formula  case  theory  remark  result
a 6-layer stack of WS2 in AbA BcB AbA CaC BcB CaC stacking  sites lettered from the bottom, anions in capitals  r²SCAN+rVV10  not checked against measurements  interlayer binding energy (per interface) 22.39 meV/Å²
antiparallel bilayer of CdI₂-type ZnI₂ sliding from AbC AcB to AbC BaC stacking  stacking written from the bottom layer up, anion sites capitalized  DFT (LDA)  not checked against measurements; the LDA lacks long-range dispersion  interlayer binding energy 8.22 meV/Å²
monolayer GaS on a polar monolayer of α-In2Se3-type Ga2S3  1×1 on 1×1 cells, the polar layer strained to fit, the polar layer's dipole towards GaS, which lies on its fourfold side  rev-vdW-DF2  not checked against measurements; this method probably binds layers somewhat too strongly  interlayer binding energy 15.99 meV/Å²
bilayer of GaSe-type GaInS2 (S-In-Ga-S from the bottom) on GaSe-type GaInS2 (S-Ga-In-S from the bottom) sliding from AbbA BccB to AbbA CaaC stacking  stacking written from the bottom layer up, anion sites capitalized  DFT (LDA)  not checked against measurements; the LDA lacks long-range dispersion  interlayer binding energy 9.03 meV/Å²
a 5-layer stack of WSe2 in AbA CaC BcB CbC BaB stacking  sites lettered from the bottom, anions in capitals  rev-vdW-DF2  not checked against measurements; sensitive to the choice of valence shells  interlayer binding energy (per interface) 22.63 meV/Å²
PtSSe over ZrS₂ (S, Pt and Se planes from the bottom up) under AbC AcB-to-AbC BaC sliding  site order bottom to top, uppercase = anion, coherently strained layers  rev-vdW-DF2  not checked against measurements; sensitive to the choice of valence shells  interlayer binding energy (in AbC AcB stacking) 19.31 meV/Å²; sliding barrier (out of AbC AcB stacking) 20.36 meV per unit cell; sliding barrier per area (out of AbC AcB stacking) 1.772 meV/Å²; sliding barrier (out of AbC BaC stacking) 11.94 meV per unit cell; peak interlayer shear stress (out of AbC AcB stacking) 383 MPa
a 3-layer stack of MoSi2N4 in AbBcBbA CaAbAaC AbBcBbA stacking  sites lettered from the bottom, anions in capitals  optB86b-vdW  not checked against measurements; this method probably binds layers somewhat too strongly  interlayer binding energy (per interface) 26.86 meV/Å²
monolayer GaS on a polar monolayer of CuInP2S6  √3×√3 on 1×1 cells, rotated by 30°, the polar layer strained to fit, the polar layer's dipole away from GaS, which lies on its side without the Cu  rev-vdW-DF2  not checked against measurements; this method probably binds layers somewhat too strongly  interlayer binding energy 15.72 meV/Å²